Simulation summary

* Ni2AuCu (Cmmm): DFT-r2SCAN min. optical phonon freq. at Γ (imag. as negative) 78.80 cm^-1
* Cs2AuH (R-3m, rhombohedral): DFT-PBEsol theoretical minimum direct band gap 1.658 eV
* Zn5SSe3Te (R3m, rhombohedral): SevenNet-l3i5 (machine-learned potential) heat of formation -0.66 eV per atom
* NaLiBe2Sb2 (P-3m1, trigonal): PET-OMAD-S (machine-learned potential) B0 37 GPa
* Cs2AlCl5 (P4/mmm, tetragonal): PET-MAD-S 1.6 (machine-learned potential) elastic stiffness constant C44 10.04 GPa, Poisson's ratio (Voigt–Reuss–Hill average) 0.232, polycrystalline P-wave velocity 2.894 km s⁻¹, isotropic aggregate VS 1.709 km s⁻¹, θD from the mean sound velocity 174.5 K
* Mg4OTe3 (R3m, rhombohedral): MACE-MPA-0 (machine-learned potential) heat of formation -1.05 eV per atom
* ZrAuZn4 (P6/mmm), +1.6% biaxial strain in the (11-20) plane, other dimensions held: DFT-HSE06 D(E) averaged from about 0.2 eV below to about 0.2 eV above EF 0.365 states/eV per atom, elastic strain energy 6.277 meV/atom, average in-plane normal stress (+ tensile, − compressive) 3.664 GPa
* Ca2Au2SeTeF2 (P4mm, tetragonal), with the lattice vectors of Ca2Ag2SeTeF2: DFT-r2SCAN avg. NN distance rNN 2.616 Å, mean distance d_avg of the 8 nearest atoms from the Au site 2.875 Å
* SrCa3Se4 (Pm-3m, cubic): PET-OMAD-S (machine-learned potential) isotropic aggregate VS 2.752 km s⁻¹, θD from the mean sound velocity 305.0 K
* HfRhP (P-62m, hexagonal): DFT-PBEsol B0 220 GPa
* LaCuZnAl2 (I-4m2, tetragonal): DFT-PBEsol ρλ figure of merit for basal-plane transport 13.72 10⁻¹⁶ Ω m², (ρλ)_c 11.46 10⁻¹⁶ Ω m², Poisson's ratio (Voigt–Reuss–Hill average) 0.414
* Cu3AuInSn (P3m1, trigonal): DFT (LDA) (remark: doubtful: it includes the strain energy of another functional's geometry) heat of formation 0.05 eV per atom
* ilmenite magnesium metatitanate, uniaxial strain ε = -1.2% along [1-100]: DD-PBE0 theoretical E_gap 5.79 eV [experiment: unstrained MgTiO3 (geikielite, R-3): band gap 3.7 eV]
* Zn5CdS4Te2 (Cm, monoclinic): WC (remark: doubtful) mh* (harmonic average over directions) 0.541 m_e
* Ga2AlPTe3 (Cm): PET-OMAD-S (machine-learned potential) min. optical phonon freq. at Γ (imag. as negative) 35.39 cm^-1
* BeGaAlSe4 (I-4, tetragonal): PET-OMAD-S (machine-learned potential) polycrystalline shear modulus in the Voigt-Reuss-Hill approximation 30.06 GPa, aggregate Young's modulus Y (VRH) 74.64 GPa, elastic stiffness constant C11 72.68 GPa, elastic stiffness constant C12 33.09 GPa, elastic stiffness constant C13 36.77 GPa, elastic stiffness constant C33 75.13 GPa